Li–W pair (neutral atoms, isolated), most stable electronic state found, E = 0 for the dissociated atoms | scalar-relativistic CCSD(T) (remark: not checked against measurements) | interaction potential at an internuclear distance of 0.4 Å 694.7 eV | interaction potential at an internuclear distance of 0.45 Å 498.1 eV | interaction potential at an internuclear distance of 0.5 Å 363.8 eV | interaction potential at an internuclear distance of 0.6 Å 204.7 eV
an isolated pair of neutral He and Mg atoms, lowest electronic state found, relative to the separate atoms | scalar-relativistic r²SCAN (remark: not checked against measurements) | interaction potential at an internuclear distance of 0.25 Å 395.3 eV | interaction potential at an internuclear distance of 0.3 Å 273.1 eV | interaction potential at an internuclear distance of 0.35 Å 200.1 eV | interaction potential at an internuclear distance of 0.4 Å 153.8 eV | interaction potential at an internuclear distance of 0.45 Å 122.3 eV | interaction potential at an internuclear distance of 0.5 Å 98.36 eV
He–Ni pair (neutral atoms, isolated), most stable electronic state found, E = 0 for the dissociated atoms | scalar-relativistic LDA (remark: not checked against measurements) | interaction potential at an internuclear distance of 0.6 Å 64.24 eV | interaction potential at an internuclear distance of 0.7 Å 36.44 eV | interaction potential at an internuclear distance of 0.8 Å 20.41 eV | interaction potential at an internuclear distance of 0.9 Å 11.04 eV | interaction potential at an internuclear distance of 1 Å 5.657 eV | interaction potential at an internuclear distance of 1.1 Å 2.656 eV
Br–Rb pair (neutral atoms, isolated), most stable electronic state found, E = 0 for the dissociated atoms | scalar-relativistic r²SCAN (remark: not checked against measurements) | interaction potential at an internuclear distance of 0.3 Å 8285.7 eV | interaction potential at an internuclear distance of 0.35 Å 5607.3 eV | interaction potential at an internuclear distance of 0.4 Å 3887.8 eV | interaction potential at an internuclear distance of 0.45 Å 2785.8 eV | interaction potential at an internuclear distance of 0.5 Å 2071.0 eV | interaction potential at an internuclear distance of 0.6 Å 1138.1 eV
an isolated pair of neutral H and Lu atoms, lowest electronic state found, relative to the separate atoms | scalar-relativistic LDA (remark: not checked against measurements) | interaction potential at an internuclear distance of 0.7 Å 40.34 eV | interaction potential at an internuclear distance of 0.8 Å 24.04 eV | interaction potential at an internuclear distance of 0.9 Å 14.36 eV | interaction potential at an internuclear distance of 1 Å 8.284 eV | interaction potential at an internuclear distance of 1.1 Å 4.280 eV | interaction potential at an internuclear distance of 1.2 Å 1.565 eV
an isolated pair of neutral O and Cl atoms, lowest electronic state found, relative to the separate atoms | scalar-relativistic Hartree-Fock (remark: not checked against measurements) | interaction potential at an internuclear distance of 1.4 Å 0.395 eV
an isolated pair of neutral Ne and Bi atoms, lowest electronic state found, relative to the separate atoms | scalar-relativistic ωB97M-V (remark: not checked against measurements) | interaction potential at an internuclear distance of 0.25 Å 7995.9 eV | interaction potential at an internuclear distance of 0.3 Å 5153.4 eV | interaction potential at an internuclear distance of 0.35 Å 3489.0 eV | interaction potential at an internuclear distance of 0.4 Å 2453.4 eV | interaction potential at an internuclear distance of 0.45 Å 1766.8 eV | interaction potential at an internuclear distance of 0.5 Å 1292.6 eV
Al–Mo pair (neutral atoms, isolated), most stable electronic state found, E = 0 for the dissociated atoms | scalar-relativistic CCSD(T) (remark: not checked against measurements) | interaction potential at an internuclear distance of 0.25 Å 6195.5 eV | interaction potential at an internuclear distance of 0.3 Å 4039.3 eV | interaction potential at an internuclear distance of 0.35 Å 2784.1 eV | interaction potential at an internuclear distance of 0.4 Å 2005.1 eV | interaction potential at an internuclear distance of 0.45 Å 1468.2 eV | interaction potential at an internuclear distance of 0.5 Å 1071.4 eV
an isolated pair of neutral He and In atoms, lowest electronic state found, relative to the separate atoms | scalar-relativistic Hartree-Fock (remark: not checked against measurements) | interaction potential at an internuclear distance of 2.2 Å 0.465 eV | interaction potential at an internuclear distance of 2.4 Å 0.270 eV | interaction potential at an internuclear distance of 2.6 Å 0.155 eV | interaction potential at an internuclear distance of 2.8 Å 0.088 eV
Kr–Re pair (neutral atoms, isolated), most stable electronic state found, E = 0 for the dissociated atoms | scalar-relativistic MP2 (remark: not checked against measurements; lacks spin-orbit coupling, which matters here) | interaction potential at an internuclear distance of 1.1 Å 143.8 eV | interaction potential at an internuclear distance of 1.2 Å 93.42 eV | interaction potential at an internuclear distance of 1.3 Å 61.77 eV | interaction potential at an internuclear distance of 1.4 Å 41.39 eV | interaction potential at an internuclear distance of 1.5 Å 27.73 eV | interaction potential at an internuclear distance of 1.6 Å 18.77 eV
Cu–Zr pair (neutral atoms, isolated), most stable electronic state found, E = 0 for the dissociated atoms | scalar-relativistic MP2 (remark: not checked against measurements) | interaction potential at an internuclear distance of 0.35 Å 5046.6 eV | interaction potential at an internuclear distance of 0.4 Å 3519.7 eV | interaction potential at an internuclear distance of 0.45 Å 2507.2 eV | interaction potential at an internuclear distance of 0.5 Å 1832.1 eV | interaction potential at an internuclear distance of 0.6 Å 1023.4 eV | interaction potential at an internuclear distance of 0.7 Å 553.1 eV
Na–Pt pair (neutral atoms, isolated), most stable electronic state found, E = 0 for the dissociated atoms | scalar-relativistic Hartree-Fock (remark: not checked against measurements; lacks spin-orbit coupling, which matters here) | interaction potential at an internuclear distance of 0.9 Å 160.4 eV | interaction potential at an internuclear distance of 1 Å 101.7 eV | interaction potential at an internuclear distance of 1.1 Å 64.84 eV | interaction potential at an internuclear distance of 1.2 Å 41.84 eV | interaction potential at an internuclear distance of 1.3 Å 27.06 eV | interaction potential at an internuclear distance of 1.4 Å 17.56 eV
Be–S pair (neutral atoms, isolated), most stable electronic state found, E = 0 for the dissociated atoms | scalar-relativistic PBE0 (remark: not checked against measurements) | interaction potential at an internuclear distance of 1.3 Å 1.718 eV | interaction potential at an internuclear distance of 1.4 Å -0.896 eV | interaction potential at an internuclear distance of 1.5 Å -2.420 eV
C–V pair (neutral atoms, isolated), most stable electronic state found, E = 0 for the dissociated atoms | scalar-relativistic MP2 (remark: not checked against measurements; far from CCSD(T), as second order isn't enough) | interaction potential at an internuclear distance of 1.4 Å -4.258 eV
Pd–Xe pair (neutral atoms, isolated), most stable electronic state found, E = 0 for the dissociated atoms | scalar-relativistic CCSD(T) (remark: not checked against measurements) | interaction potential at an internuclear distance of 0.35 Å 9193.8 eV | interaction potential at an internuclear distance of 0.4 Å 6383.0 eV | interaction potential at an internuclear distance of 0.45 Å 4629.7 eV | interaction potential at an internuclear distance of 0.5 Å 3441.9 eV | interaction potential at an internuclear distance of 0.6 Å 1954.6 eV | interaction potential at an internuclear distance of 0.7 Å 1135.0 eV
Na–P pair (neutral atoms, isolated), most stable electronic state found, E = 0 for the dissociated atoms | scalar-relativistic ωB97M-V (remark: not checked against measurements) | interaction potential at an internuclear distance of 0.8 Å 96.69 eV | interaction potential at an internuclear distance of 0.9 Å 60.77 eV | interaction potential at an internuclear distance of 1 Å 39.82 eV | interaction potential at an internuclear distance of 1.1 Å 27.06 eV | interaction potential at an internuclear distance of 1.2 Å 18.94 eV | interaction potential at an internuclear distance of 1.3 Å 13.54 eV